Within r²SCAN, Mn2Fe (space group C2/m) (remark: doubtful: it includes the strain energy of another functional's geometry) is found to have a formation energy of 0.53 eV/atom. Si substituting for In in Zr2InN (space group P63/mmc) (1 in 8) was studied in DFT-LDA, where its density of states within about 0.4 eV of the Fermi level equals 0.401 states/eV per atom. Y6Ag4AlGa (space group C2/m) was studied in DFT-LDA, where its calculated band gap equals 0.00 eV. Within r²SCAN+SOC, neutral molybdenum on the chromium site in Mo4Cr (space group I4/m) (25 atoms per supercell) is found to have a density of states within about 0.4 eV of the Fermi level of 0.641 states/eV per atom. Within HISS, the (10-11) corundum-type V2O3 surface (space group R-3c) (film thickness 4.0 Å) is found to have a largest spin moment on one atom of 1.456 μB. Within r²SCAN, neutral interstitial oxygen in BaOsBiO6 (space group P312) (27 atoms per supercell) is found to have a density of states within about 0.4 eV of the Fermi level of 0.329 states/eV per atom, a spin polarisation near the Fermi level of 32.26 %, a net spin moment of the cell of 0.995 μB and a largest spin moment on one atom of 0.192 μB. Tin on the cobalt site in double perovskite Sr2CoNbO6 (space group Fm-3m) (1 of 4 replaced) was studied in r²SCAN (remark: doubtful: two programs disagree under PBEsol), where its net spin moment of the cell equals 11 μB. In substituting for Au (12-fold site) in Sr2Pd5Au5 (space group Pmmm) (1 in 10) was studied in PET-OMAD-S (machine-learned potential), where its substitution energy equals -0.54 eV. Sulfur on the oxygen site (site 5 of 8) in Mg2Sc3GaO8 (space group Cm) (1 of 16 replaced) was studied in HSE, where its calculated widest gap near the Fermi level equals 4.237 eV and its calculated gap between filled and empty levels equals 4.237 eV. the (001) YVO3 surface (space group Pnma) (film thickness 10.4 Å) was studied in GGA-PBEsol, where its work function equals 3.12 eV. In2Se5 (space group C2/m) was studied in DFT-LDA (remark: doubtful: it includes the strain energy of another functional's geometry), where its formation energy equals -0.30 eV/atom. Within PET-OMat-S+D3(BJ) (machine-learned potential), InSiS3 (space group C2/m) is found to have a bulk modulus of 34 GPa. Within GGA-PBEsol, Pu4Sb3P (space group Pm-3m) is found to have a net magnetic moment of 2.50 μB/atom. Within SOGGA, the (110) Ir4CuAl5 surface (space group P4/mmm) (film thickness 6.3 Å) (remark: doubtful: it includes the strain energy of another functional's geometry) is found to have a surface energy of 2.22 J/m2. The (010) surface of WIrRh (space group P21/m) (6.5 Å film) was studied in MACE-MPA-0 (machine-learned potential), where its surface energy equals 2.53 J/m2. the (110) Ag2SbTe2Se surface (space group Cmc2_1) (film thickness 12.4 Å) was studied in TM, where its density of states within about 0.2 eV of the Fermi level equals 0.465 states/eV per atom.